## AlMg in Pm-3m, #221
MEAM (force field) results
mean atomic volume: 20 Å^3/atom

## MoW2HfN4 in P-3m1, #164, ε_biax = +1.5% in the (10-10) plane
DFT-PBE results
density of states within about 0.2 eV of the Fermi energy: 0.369 states/eV per atom
E_strain: 9.806 meV per atom
average in-plane normal stress (+ tensile, − compressive): 9.888 GPa

## La2YAlO6 in Amm2
DFT-PBEsol results
mass per unit volume: 5.808 g/cc
mean nearest-neighbor separation: 2.117 Å
unit-cell parameter a: 3.530 Å
cell parameter along the b axis: 9.409 Å
unit-cell parameter c: 8.432 Å
average Al-site bond length (4 nearest neighbors): 1.838 Å

## Sc3InAl2N6 in C2, -3% uniaxial strain along [001]
rev-vdW-DF2 results
electron effective mass m*: 0.46 m0

## TaTi3Si4 in Pmmm, at 4.5 GPa
DFT (r2SCAN) results
mean atomic volume: 14 Å^3/atom

## Sn4Se5S3 in Cm, #8, under uniaxial strain of +0.5% in the [100] direction
PBE+D3 results
computed smallest valence-to-conduction band gap at the same k-point: 0.410 eV

## Ni3RuGe2Si2 in Pm, #6
DFT-PBEsol results
average Ru-site bond length (10 nearest neighbors): 2.584 Å

## GaSe, sheet, +1% uniaxial strain along a shortest lattice vector
DFT (LDA) results
electron effective mass m*: 0.14 m0

## TiVCN in R3m, #160, uniaxial [1-100] strain of +2%, laterally clamped
DFT-PBEsol results
mean nearest-neighbor separation: 2.079 Å
shortest center-to-vertex distance in the Ti coordination polyhedron: 2.107 Å
maximum first-shell bond length around titanium: 2.140 Å

## GeSiCSn in R3m
rev-vdW-DF2 results
density of states within about 0.2 eV of the Fermi energy: 0.380 states/eV per atom
mean carrier speed at the Fermi energy: 7.986 10⁵ m/s

## InGaAl2N4 in I-4, +2.4% uniaxial strain along [100]
r2SCAN+D3(BJ)-ATM results
mean atomic volume: 12 Å^3/atom

## Heusler MgNi2In in Fm-3m, +0.75% biaxial strain in the (001) plane
AM05 results
mean atomic volume: 14 Å^3/atom